{"formula": "rhombohedral ordered SnS0.5Se0.5", "sg": "R-3m", "xc": "DFT-PBE", "atomic volume [Å^3/atom]": 26.4}
{"formula": "monoclinic ordered Sn0.2Ge0.8Se", "sg": "Cm", "case": "-3% equibiaxial strain in (001), other strain components zero", "xc": "DFT-PBEsol", "energy relative to the unstrained structure [meV atom⁻¹]": 18.54, "mean biaxial stress (tension positive) [GPa]": -4.514}
{"formula": "layered double perovskite Co2LaBaO6", "case": "under +1.5% shear between [001] and [110]", "xc": "PET-OMat-S (machine-learned potential)", "energy relative to the unstrained structure [meV atom⁻¹]": 0.814, "σ_shear [GPa]": 1.399}
{"formula": "tetragonal AlIn2P2As", "sg": "I-4m2", "xc": "GFN1-xTB (tight binding)", "elastic tensor component C44 [GPa]": 26.42}